When a V_Nb^{×} center (next to 6 Mo and 2 Nb) in Nb3WMo2 (space group Cmmm) (simulation box of 24 atoms) is calculated with HSE12, the density of states within about 0.4 eV of the Fermi energy is 0.631 states/eV per atom.

When a Hf_Zr center in ZrNi2Al5 (space group C2/m) (1 of 4 replaced) is calculated with r²SCAN (remark: doubtful), the density of states within about 0.4 eV of the Fermi energy is 0.284 states/eV per atom.

When a Vac_Ge^{×} center in V6Ge2P (space group P31m) (simulation box of 27 atoms) is calculated with DFT-LDA, the density of states within about 0.4 eV of the Fermi energy is 0.797 states/eV per atom.

We ran vdW-DF on a neutral Ba vacancy (9-fold site) in Ba8IrO2 (space group P-1) (33-atom cell) (remark: doubtful: the average over energy may be far from the value at the Fermi level itself, and can even change the other way) and found that its density of states within about 0.4 eV of the Fermi energy is 0.572 states/eV per atom.

When a Cd_Mg center in Mg2Au9Ag (space group P4/mmm) (1 of 4 replaced) is calculated with r2SCAN-L, the density of states within about 0.4 eV of the Fermi energy is 0.283 states/eV per atom.

When a Mg_Mn center in NbVMn2 (space group P4/mmm) (doped with 6.25% magnesium) is calculated with r²SCAN, the density of states within about 0.4 eV of the Fermi energy is 0.452 states/eV per atom.

We ran GGA-PBEsol on a Mo_Al center in Ti2AlN (space group P63/mmc) (1 of 8 replaced) and found that its density of states within about 0.4 eV of the Fermi energy is 0.492 states/eV per atom.

We ran HSE12 on Mg5IrPd4 (space group P4/mmm) and found that its density of states within about 0.4 eV of the Fermi energy is 0.210 states/eV per atom.

When a W_V center (site 1 of 4) in CaV4O10 (space group Pm) (1 of 8 replaced) is calculated with GGA-PBEsol, the density of states within about 0.4 eV of the Fermi energy is 0.226 states/eV per atom, the spin polarization around the Fermi energy is 26.34 %, the net spin magnetization integrated over the cell is 2.499 μB and the largest atomic spin magnetic moment is 0.597 μB.

When BeCu3Se2Te2 (space group C2) is calculated with vdW-DF-cx, the density of states within about 0.4 eV of the Fermi energy is 0.589 states/eV per atom.

When a Cr_Mn center in Nb6MnAl (space group Pm-3) (1 of 4 replaced) is calculated with SOGGA, the density of states within about 0.4 eV of the Fermi energy is 0.796 states/eV per atom.

When a Ca_Mg center in MgTiZn (space group P4/nmm) (1 of 8 replaced) is calculated with GGA-PBEsol, the density of states within about 0.4 eV of the Fermi energy is 0.787 states/eV per atom.

We ran SOGGA on an Ag_Au center (next to 2 Au and 10 Cu) in Au3Cu13 (space group Amm2) (1 of 6 replaced) and found that its density of states within about 0.4 eV of the Fermi energy is 0.293 states/eV per atom.

We ran r²SCAN on a Li_Zn center in Y2ZnAl (space group Amm2) (1 of 6 replaced) and found that its density of states within about 0.4 eV of the Fermi energy is 0.913 states/eV per atom.

We ran HSE on a neutral Sc vacancy (8-fold site) in Sc5As3 (space group P63/mcm) (48-atom cell) and found that its density of states within about 0.4 eV of the Fermi energy is 0.531 states/eV per atom.

We ran SOGGA on Ge10Si5C (space group P1) and found that its density of states within about 0.4 eV of the Fermi energy is 0.068 states/eV per atom.

When W substituting for Zr in HfZrN2 (space group P-6m2) (1 in 9) is calculated with HSE, the density of states within about 0.4 eV of the Fermi energy is 0.214 states/eV per atom.

We ran mBEEF on a Br_Te center in PbTe2 (space group I4/mcm) (1 of 16 replaced) and found that its density of states within about 0.4 eV of the Fermi energy is 0.230 states/eV per atom.

When Ti substituting for Al in NbRu2Al (space group Fm-3m) (1 in 8) is calculated with WC, the density of states within about 0.4 eV of the Fermi energy is 0.231 states/eV per atom.

When Na substituting for Al in NiAs-type AlAs (space group P63/mmc) (6.25% Na) is calculated with r2SCAN+SOC, the density of states within about 0.4 eV of the Fermi energy is 0.310 states/eV per atom.

We ran BLYP on Ti2Nb2NiCu3 (space group Pmm2) and found that its density of states within about 0.4 eV of the Fermi energy is 0.677 states/eV per atom.

When a neutral Pd vacancy (5-fold site) in La2Pd3InSn4 (space group P-4m2) (30-atom cell) is calculated with r2SCAN+SOC, the density of states within about 0.4 eV of the Fermi energy is 0.425 states/eV per atom.

When a Mg_In center in Hf2Pd3In (space group P-3m1) (1 of 6 replaced) is calculated with r²SCAN, the density of states within about 0.4 eV of the Fermi energy is 0.580 states/eV per atom.

When Mg3YPd4 (space group P4/mmm) is calculated with GGA-PBEsol, the density of states within about 0.4 eV of the Fermi energy is 0.395 states/eV per atom.

We ran HISS on AgSO4 (silver(II) sulphate) (space group P-1) and found that its density of states within about 0.4 eV of the Fermi energy is 0.278 states/eV per atom.

When Fe3Ga2Si4 (space group Cmcm) is calculated with GGA-PBEsol, the density of states within about 0.4 eV of the Fermi energy is 0.346 states/eV per atom.

When Sc4Rh2CuZn (space group R-3m) is calculated with BLYP, the density of states within about 0.4 eV of the Fermi energy is 0.664 states/eV per atom.

When Mo2P (dimolybdenum phosphide) (space group I4/mcm) is calculated with r²SCAN, the density of states within about 0.4 eV of the Fermi energy is 0.693 states/eV per atom.

We ran r2SCAN+D3(BJ) on a P_Sn center in BiGaSnTe (space group R3m) (1 of 7 replaced) and found that its density of states within about 0.4 eV of the Fermi energy is 0.157 states/eV per atom.

When NiHfP2 (space group P4/nmm) is calculated with GGA-PBEsol (remark: doubtful: the average over energy may be far from the value at the Fermi level itself, and can even change the other way), the density of states within about 0.4 eV of the Fermi energy is 0.498 states/eV per atom.

When Nb substituting for Ta in TaPt9Cu2 (space group P4/mmm) (1 in 4) is calculated with HSE12, the density of states within about 0.4 eV of the Fermi energy is 0.579 states/eV per atom.

We ran GGA-PBEsol on a Ga_Ta^{×} center in TaPd9Ga2 (space group P4/mmm) (simulation box of 48 atoms) and found that its density of states within about 0.4 eV of the Fermi energy is 0.574 states/eV per atom.